Sn3S4Se2 [P-3m1] (-0.75% biaxial strain in the (0001) plane) was studied in PBE+D3(BJ), where its orientationally averaged effective hole mass (harmonic average) equals 0.552 mₑ.